Computed values

We ran r²SCAN+rVV10 on SiH₄ on the As-dimer-terminated GaAs(100)-(2×2) surface with one H on each dimer (undissociated, 0.78 molecules/nm²) and found that its shortest nonbonded distance from adsorbate Si to surface As is 3.73 Å and its largest change in Si-H bond length on adsorption is 0.006 Å.